DFT results

[r2SCAN+rVV10] Hg₂MgSe₂S (#36), potassium at an interstitial site (remark: may include the filling of a band, with the framework broken): K–host binding energy for a single guest atom = 0.38 eV
[r2SCAN+rVV10] Mg₂TeSe (#160), potassium at an interstitial site (remark: may include the filling of a band, with the framework broken): K–host binding energy for a single guest atom = -1.39 eV
[r2SCAN] monoclinic Dy₂O₃, potassium at an interstitial site (remark: may include the filling of a band): K–host binding energy for a single guest atom = -5.02 eV, voltage for inserting one potassium atom = -5.02 V